DFT results

A surface Hf atom (bonded to 3 O and 4 F, and to Cl of the adsorbate; 2.0 Å below the adsorbate-free surface's top heavy atom) beside intact adsorbed ZrCl4 on monoclinic HfO$_2$ (-111) surface after fluorination (18.3 × 10¹⁴ F atoms/cm²) (θ = 0.76 nm⁻²) was studied in r²SCAN on r²SCAN+rVV10 geometries (remark: the surface is metastable, as it has a lower form; partly dissociated, with a bond stretched by over 18%; less sure, as electrons probably drifted into a level that the hole pulls down), where its Bader charge of Hf with the core hole (hole charge included) equals 2.81 e.